Q: What does r²SCAN+rVV10 give for inverse perovskite InNTi3?
A: The largest atomic moment is 0.37 μB, the magnetisation is 0.00 T, the size of the spin polarisation at Fermi level is 0.00 % and the lead of parallel spins over the best other order is -13 meV per magnetic atom.